Calculations on CaLaCo4As4 (space group P4/mmm) with PET-OMat-S (machine-learned potential) yield a formation energy of -0.7 eV atom⁻¹.

With BEEF-vdW, we obtain for the (110) face of MgTiCuIn (space group P4mm) (t_film = 10.7 Å) a work function φ of 4.1 eV.